A (100) film of CsCdAs (about 9 Å thick (on the ordered crystal's own axes), with Sb for the outermost As) was studied in HSE06, where its calculated band gap equals 0.86 eV.